Simulation summary

## rhombohedral lanthanum ferrite in R-3c, no. 167, (10-14) surface
the study of adsorption in HSE06 (starting from r²SCAN's structures) results
adsorption energy E_ads of OH calculated with the HSE06 hybrid functional: 0.79 eV

## TlCaPb2SnV3O12 in P-1, (001) surface, slab: large
the study of adsorption in HSE06 (starting from r²SCAN's structures) results
adsorption energy E_ads of OH calculated with the HSE06 hybrid functional: 1.42 eV

## orthorhombic CaGe2O5, (201) surface, slab: large
the study of adsorption in HSE06 (starting from r²SCAN's structures) results
adsorption energy E_ads of OH calculated with the HSE06 hybrid functional: 1.62 eV

## wolframite nickel tungstate, (010) surface, slab: large
the study of adsorption in HSE06 (starting from r²SCAN's structures) results
adsorption energy E_ads of OH calculated with the HSE06 hybrid functional: 2.11 eV